PrKTe$_{2}$ [R$\bar{3}$m, no. 166] by r2SCAN+rVV10 shifted to the HSE06 gap → ordinary-ray index of refraction at a wavelength of 589 nm 2.94, refractive index n$_{c}$ at 589 nm 2.61
Ag$_{2}$SrSiF$_{8}$ [P2/m, no. 10] by r2SCAN shifted to the HSE06 gap → long-wavelength index of refraction 1.51, ion-clamped dielectric constant 2.28, optical constant n at 589 nm 1.52, long-wavelength birefringence 0.016, refractive-index anisotropy at 589 nm 0.017, ν$_{d}$ 70
La6MgIn5 [Cmmm] by DFT (r2SCAN) → L* value 81, a* coordinate in CIELAB color space -4, b* 0.00, chroma C* 4
CeLa$_{3}$K$_{3}$S$_{8}$ [R$\bar{3}$m, no. 166] by r2SCAN+rVV10 → mean Bader basin volume V$_{Bader}$ of K 21.9 Å3, mean Bader basin volume V$_{Bader}$ of La 21.6 Å3, mean Bader basin volume V$_{Bader}$ of Ce 18.6 Å3, mean Bader basin volume V$_{Bader}$ of S 36.2 Å3
Pd$_{4}$Sc$_{3}$Ge$_{2}$Si$_{2}$ [Immm, no. 71] by DFT (r2SCAN) → L* value 75, a* coordinate in CIELAB color space 0.00, b* 0.00, chroma C* 0.00
tavorite LiFePO$_{5}$H by hybrid DFT (HSE06) → calculated band-gap energy 4.01 eV
RuNa$_{3}$KO$_{5}$ [C2/m, no. 12] by DFT (r2SCAN) → average ruthenium spin moment with its induced spin polarisation included 2 Bohr magnetons
Rh3B2 [R-3c] by DFT (r2SCAN) → zz component of the Rh electric-field-gradient tensor in its principal axis system -1.06 ×10²¹ V/m², Rh quadrupolar asymmetry parameter η$_{Q}$ 0.42, zz component of the B electric-field-gradient tensor in its principal axis system 0.11 ×10²¹ V/m², B quadrupolar asymmetry parameter η$_{Q}$ 0.00, modulus of the boron nuclear quadrupole coupling e²Qq/h 0.106 MHz, highest pure quadrupole resonance frequency of boron 0.053 MHz
TiCuRbSe$_{2}$S [Cmcm, no. 63] by DFT (r2SCAN) → interband part of Im ε(ω) at a photon energy of 0.5 eV 5.6, interband part of Im ε(ω) at a photon energy of 0.75 eV 5.6, interband part of Im ε(ω) at a photon energy of 1 eV 7.9, interband part of Im ε(ω) at a photon energy of 1.25 eV 8.9, interband part of Im ε(ω) at a photon energy of 1.5 eV 9.3, interband part of Im ε(ω) at a photon energy of 2 eV 8.1
LiMgCl3 [C2/m] by DFT (r2SCAN) → ΔE(VB1–VB2) 0.01 eV
GaIn$_{3}$Zr$_{5}$ [P6$_{3}$/mcm, no. 193] by DFT (r2SCAN) → average partial charge on zirconium by Bader partitioning 1.10 e, average partial charge on indium by Bader partitioning -1.40 e, average partial charge on gallium by Bader partitioning -1.29 e
MgNb2Se4 [C2/m] by DFT (r2SCAN) → shortest Nb–Se distance 2.59 angstrom, shortest Mg–Se distance 2.67 angstrom
PbMgNiF6 [P-31c] by r2SCAN+U → absolute local spin moment on Ni including SOC 1.75 Bohr magnetons
BaCaGa2Si2 [P63/mmc] by DFT (r2SCAN) → shortest Ga–Si distance 2.44 angstrom, shortest Ca–Ga distance 3.11 angstrom, shortest Ba–Si distance 3.43 angstrom
EuCa$_{2}$P$_{2}$ [P$\bar{3}$m1, no. 164] by r2SCAN+rVV10 → magnetic moment 1.40 μB per atom
Cu$_{2}$Se$_{3}$ [Fdd2, no. 43] by DFT (r2SCAN) → free-carrier plasma energy without interband screening 2.71 eV, minimum unscreened ħω_p over polarizations 1.59 eV, solar absorptance of an opaque sample 57 %, light transmittance τ$_{v}$ of a 10 nm layer 35 %, ⟨ε$_{2}$^inter⟩ (800–2500 nm) 14